First-principles data

## gaseous Pt(OH)(acac), name: (acetylacetonato)(hydroxo)platinum
ωB97M-V without VV10//ωB97X-D3(BJ) results
remark: not checked against measurements
isotropic static electronic polarizability: 17.0 Å3

## gaseous Nb(CF3)Cl4, name: tetrachloro(trifluoromethyl)niobium
ωB97M-V without VV10//ωB97X-D3(BJ) results
remark: not checked against measurements
isotropic static electronic polarizability: 17.8 Å3

## gaseous CoCp(vtms), name: (cyclopentadienyl)(vinyltrimethylsilane)cobalt
ωB97M-V without VV10//ωB97X-D3(BJ) results
remark: not checked against measurements
isotropic static electronic polarizability: 25.0 Å3

## gaseous Hf(GeH3)(NMe2)3, name: tris(dimethylamido)(germyl)hafnium
ωB97M-V without VV10//ωB97X-D3(BJ) results
remark: not checked against measurements
isotropic static electronic polarizability: 27.7 Å3